| formula | case | functional | remark | result |
|---|---|---|---|---|
| amorphous Al2O3 with 7.2 F per nm² | etch step *AlF2 + *O + HF(g) + H2O(g) → *AlF2-F + *O-H + H2O(g) (HF splitting its H-F bond over AlF2 and O, with H2O as the proton's relay), at a site with one Al that starts bonded to F at 1.65, F at 1.72, O at 1.79 and O at 1.82 Å, 1.11 nm² cell | r²SCAN+rVV10 | not checked against measurements; a higher saddle may lie on the way; one patch of a glass that a learned potential made; one site of one small amorphous model; other bonds change too; the barrier may be largely the molecule's release from another site; the saddle covers only a later part of the step; the saddle covers only part of the step; the surface is metastable, as it has a lower form | reverse barrier from an intermediate 0.51 eV |
| regular O atom near the interface of amorphous Al2O3 on ZnO(11-20) | 1.3 Å into the amorphous Al2O3 from interface 2, total charge +1, reaction: O-H → H on another O, sought towards the channel's middle | r²SCAN | one path at one site in one model; not checked against measurements | activation energy of the reverse reaction 0.53 eV |
| interface between SiO2 and Si(001) | Si dangling bond (backed by three Si, a centre of the Pb family) near the interface, 0.9 Å into the Si from interface 1, total charge +1, reaction: Si-H + H on an anion → bare Si + H2 | HSE06 | one path at one site in one model; the H2 is bound to the site; may include a change elsewhere in the stack; this method missed its lab check | activation energy of the reverse reaction 0.48 eV |
| O vacancy near the a-SiO2/monolayer-MoS2 interface | 2.5 Å into the amorphous SiO2 from interface 1, total charge +1, reaction: Si-H-Si → Si-Si + H on a nearby anion | r²SCAN+rVV10 | one path at one site in one model; may include a change elsewhere in the stack; the products have a lower arrangement; not checked against measurements | activation energy of the reverse reaction 2.03 eV; energy change of the reaction (products minus reactants) 0.76 eV |